Calculated properties

[DFT-r2SCAN] Ag2AuZn7 in Cm: interband ε2 (0.5 eV) = 93, interband ε2 (0.75 eV) = 59, interband ε2 (1 eV) = 39, interband ε2 (1.25 eV) = 25, interband ε2 (1.5 eV) = 28, interband ε2 (2 eV) = 20
[r2SCAN+rVV10] Cs3Tl2Te4 in C2/c: field gradient Vzz (Tl) = -7.95 ×10²¹ V/m², field gradient's asymmetry (Tl) = 0.81
[r2SCAN+U shifted to the HSE06 gap] monoclinic VY3Na4O8 in C2/m: onset of direct absorption at 1 per μm = 5.04 eV, theoretical onset above band gap = 1.85 eV, onset of direct absorption at 10 per μm = 5.14 eV, direct absorption at 589 nm = 0.00 per μm, efficiency of an ideal solar cell 0.5 μm thick by direct absorption = 0.1 %
[DFT-r2SCAN] monoclinic AuPd8V2 in C2/m: mean Bader basin volume (V) = 10.0 Å³, mean Bader basin volume (Pd) = 15.8 Å³, mean Bader basin volume (Au) = 17.6 Å³
[DFT-r2SCAN] cubic Ni4CeLi in F-43m: mean Bader basin volume (Li) = 3.4 Å³, mean Bader basin volume (Ce) = 19.0 Å³, mean Bader basin volume (Ni) = 14.7 Å³
[DFT-r2SCAN] tetragonal FeSc2GeC in P4/mmm: field gradient Vzz (Ge) = -6.29 ×10²¹ V/m², field gradient's asymmetry (Ge) = 0.03, quadrupole coupling size (Ge) = 29.8 MHz, highest NQR line (Ge) = 4.97 MHz, field gradient Vzz (C) = -0.79 ×10²¹ V/m², field gradient's asymmetry (C) = 0.17
[DFT-r2SCAN] Nb2Ru5GeB2 in P4/mbm: quadrupole coupling size (Ge) = 32.2 MHz, highest NQR line (Ge) = 5.37 MHz, field gradient Vzz (B) = 0.14 ×10²¹ V/m², field gradient's asymmetry (B) = 0.74, quadrupole coupling size (B) = 0.139 MHz, highest NQR line (B) = 0.075 MHz
[DFT-r2SCAN] YHfIr in Pnma, 193Ir Mössbauer spectrum: isomer shift against Ir metal (Ir) = 2.37 mm/s